DFT results

[HSE06] C16H14F3N5O [P21]: calculated bandgap energy = 4.47 eV
[r2SCAN+U] Cs2UI6 [Fm-3m]: calculated bandgap energy = 1.57 eV
[HSE06] Rb3LaAc2O6 [C2/m]: calculated bandgap energy = 4.51 eV
[HSE06] triclinic NbBi3O7 [#2]: calculated bandgap energy = 3.51 eV
[HSE06] rhombohedral CeK2Te3O12 [#166]: calculated bandgap energy = 3.46 eV
[HSE06] triclinic Cr4Si4O13 [#2]: calculated bandgap energy = 2.75 eV
[r2SCAN] Li3SrP2 [C2/m]: calculated bandgap energy = 0.57 eV
[r2SCAN] BaCaLa2Co [P4/mmm]: calculated bandgap energy = 0.00 eV